Calculated properties

## Rh₂Pt [I4/mmm], (100) facet, 5.4 Å film
HSE06 hybrid DFT results
calculated Eg: 0.00 eV

## Sc₃Ir₂Co [Cmmm], (010) facet, 20.1 Å film
HSE06 hybrid DFT results
calculated Eg: 0.00 eV